DFT results

| formula | space group | case | method | remark | result |
|---|---|---|---|---|---|
| monoclinic ZrO2 | P21/c | Al on Zr's site next to Ga on Zr's site, charge 0, atom: Al with 6 O at 1.85 to 2.16 Å, part of the defect | PBEsol ΔSCF on r²SCAN geometries | such values missed their lab check, which had only other elements | Al 2p core-level shift with respect to Al_Zr in the -1 charge state -0.33 eV |
| amorphous Al2O3 between TaN(001) electrodes | - | Al atom (bonded to 4 O at 1.73 to 1.81 Å; 3.4 Å into the amorphous Al2O3 from the electrode's outer plane) in a stack | r²SCAN ΔSCF | atoms' shifts narrowly missed their lab check; one small model of the interface; the stack has a lower, rebuilt form; the shift's zero is unsure by a few tenths of an eV; the frozen core made Al's shifts 12% off in test molecules | ΔBE(Al 2p) vs. the mean in amorphous Al$_2$O$_3$ at 3–5.5 Å from the metal -0.04 eV |